Simulation summary

At the r2SCAN+D3(BJ)-ATM level, GaInN6Sc4 (space group P3m1, #156) shows a calculated minimum direct band gap of 1.443 eV.
At the HSE06 level, RbScSe2 (space group P-3m1, #164) (cell parameters taken from KScSe2) shows a calculated minimum direct band gap of 2.823 eV.
According to SCAN, nickel metasilicate (NiSiO3) (space group R-3, #148) (uniaxially strained by -2.25% along [0001], zero transverse strain) has a net magnetization of 0.4 Bohr magnetons per atom.
At the r2SCAN+SOC level, AgCuSn (space group R-3m, #166) shows a cell volume per atom of 19 Å^3/atom.
At the HSE06 level, Nb2Pt3 (space group I4/mmm, #139) (cell parameters taken from Hf2Pt3) shows a calculated band gap E_g of 0.0 eV.
At the PBEsol0 level, ordered Cs1.5K0.5Se (space group P-4m2, #115) (cell parameters taken from Cs3KS2) shows a calculated band gap E_g of 3.4 eV.
According to r2SCAN+D3(BJ), AgInO4Sn (space group I-4, #82) (remark: doubtful: it relaxed to a cell whose proportions differ from the given one's by over 8%) has a harmonic mean of the directional hole effective masses of 2.794 m_0.
At the GW (G₀W₀@r2SCAN) level, O3PdTe (space group P21/m, #11) ((001)-plane biaxial strain: +0.5%) shows a calculated band gap E_g of 1.8 eV.